Computed values

rhombohedral Mg2Zn5O7 in R3m, No. 160, Al replacing Zn (site 5 of 5), 1 out of 15 | AM05 (remark: doubtful: it includes the strain energy of another functional's geometry) | substitution energy E_sub: -2.6 eV
rhombohedral ordered In0.5Al0.5P0.5As0.5 in R3m, No. 160, Zn replacing In, 1 out of 7 | LDA | substitution energy E_sub: 0.2 eV
Ag5HgSn2 in Pm, Cd substituting for Sn (site 1 of 2), 1 in 8 | r²SCAN | substitution energy E_sub: -0.5 eV
orthorhombic ordered TiSi0.75Ge0.25 in Fmmm, No. 69, Al replacing Ge, 1 out of 4 | r²SCAN | substitution energy E_sub: -0.1 eV
tetragonal ordered Hf0.75Zr0.25O2 in P-42m, No. 111, In replacing Zr, 1 out of 4 | PET-OMat-S+D3(BJ) (machine-learned potential) | substitution energy E_sub: 6.7 eV
orthorhombic ordered Mg0.875Zn0.125S in Cmmm, No. 65, Bi replacing Mg (site 1 of 4), 1 out of 21 | SevenNet-0+D3(BJ) (machine-learned potential) | substitution energy E_sub: 3.3 eV
tetragonal RuAl2 in P4/mmm, No. 123, Sn replacing Al, 1 out of 16 | PBE (remark: doubtful: it includes the strain energy of another functional's geometry) | substitution energy E_sub: 1.0 eV
rhombohedral ordered In0.5Ga0.5As0.75Sb0.25 in R3m, No. 160, Fe replacing Ga (site 2 of 2), 1 out of 8 | MACE-MPA-0 (machine-learned potential) | substitution energy E_sub: 1.6 eV
monoclinic ordered Si0.5Ge0.5 in Pm, No. 6, P replacing Si (site 4 of 4), 1 out of 16 | PBE | substitution energy E_sub: 0.4 eV
GeSi11 in P1, As substituting for Si (site 4 of 6), 1 in 33 | SCAN (remark: doubtful: it includes the strain energy of another functional's geometry) | substitution energy E_sub: 0.5 eV
monoclinic ordered CdS0.2Te0.8 in Cm, No. 8, In replacing Cd (site 4 of 5), 1 out of 15 | PET-OMat-S (machine-learned potential) | substitution energy E_sub: 0.5 eV
rhombohedral ordered AlAs0.8Sb0.2 in R3m, No. 160, Si replacing Al (site 1 of 5), 1 out of 20 | LDA (remark: doubtful: it includes the strain energy of another functional's geometry) | substitution energy E_sub: 1.8 eV